compound & space group & case & functional & ionization potential (IP) [eV] \\
\hline
KNO$_{3}$ & R3m, No. 160 & (11$\bar{2}$0) surface, slab thickness = 11.0 Å & PBE0@PBE & 7.96 \\